Computed values

Cd2Zn2S3Te (R3m, #160), under biaxial strain of -3% in the (0001) plane by Stillinger-Weber (force field) (remark: without LO-TO splitting) → maximum zone-center phonon frequency (no LO-TO splitting) 453 cm-1
ordered Ba2Zn0.5Cd0.5 (Cmmm, #65), -4.5% (001) biaxial strain, out-of-plane dimension fixed by PET-OMat-S (machine-learned potential) → lowest optical phonon frequency at Γ (imaginary shown as negative) 32.00 cm-1
ScAgSe2 (P-421m) by LDA → harmonic average of the effective mass of holes over crystal directions 0.397 m₀, Hill shear modulus 34.35 GPa, aggregate Young's modulus Y (VRH) 89.37 GPa, single-crystal elastic constant C11 112.9 GPa, single-crystal elastic constant C12 51.07 GPa
Ba3Zr2PbO9 (P-3m1, #164), -2.25% (0001) biaxial strain, out-of-plane dimension fixed by r2SCAN → lowest optical phonon frequency at Γ (imaginary shown as negative) 66.96 cm-1, relative permittivity ε_r (electronic contribution, averaged over directions) 4.578, directionally averaged long-wavelength refractive index 2.140, linear birefringence (e-ray index minus o-ray index) 0.013
BaSiP2O8 (C2/m, #12), -1% [010] uniaxial strain by PET-OMAD-S+D3(BJ) (machine-learned potential) → volume per atom 12.2 Å³/atom
HfSnO4 (Cmmm, #65) by HSE06 → volume per atom 12.2 Å³/atom
Ti2NbAl5 (Pmmm) by PBEsol → DOS within ~0.2 eV of E_F 0.429 states/eV per atom, Hill shear modulus 82.88 GPa, aggregate Young's modulus Y (VRH) 203.3 GPa, ν_H 0.226, longitudinal acoustic velocity (polycrystalline average) 7.418 km s⁻¹, polycrystalline shear wave velocity 4.412 km s⁻¹
MgAlBF8 (Cm) by HSE06+D3(BJ) → Hill shear modulus 16.68 GPa, aggregate Young's modulus Y (VRH) 41.75 GPa, maximum zone-centre vibrational frequency of the computational cell 1191 cm-1, ν_H 0.252
ZrAuAl (P6_3/mmc, #194), -1.5% [11-20] uniaxial strain by BEEF-vdW → volume per atom 18.7 Å³/atom
Ag5In (P4/mmm, #123) by r2SCAN → volume per atom 18.2 Å³/atom
zirconia (C2/m, #12), keeping the SnO2 lattice by PBEsol → ε_s 15.4; vs measured: ZrO2 (phase not stated): static permittivity = 24 (approximate, gate dielectric)
CuAl3 (Pmmn) by PET-OMAD-S (machine-learned potential) → volume per atom 14.7 Å³/atom
HfSnS4 (P3m1, #156), +4.5% [1-100] uniaxial strain, lateral dimensions fixed by rVV10 (remark: without LO-TO splitting) → maximum zone-center phonon frequency (no LO-TO splitting) 320 cm-1
GeFBr (C2/m, #12) by rVV10 (remark: without LO-TO splitting) → maximum zone-center phonon frequency (no LO-TO splitting) 417 cm-1
NaLaTe2 (R-3m, #166) by r2SCAN (remark: without LO-TO splitting) → maximum zone-center phonon frequency (no LO-TO splitting) 156 cm-1
LiRhTe2 (P-3m1, #164) by LAK → DOS within ~0.2 eV of E_F 0.171 states/eV per atom, avg. Fermi velocity v_F 2.882 10⁵ m/s